DFT results

Calculations on the (100) surface of Ga3As2P (space group I-4m2) (10.0 Å film) with PBE yield an electron affinity of 4.14 eV.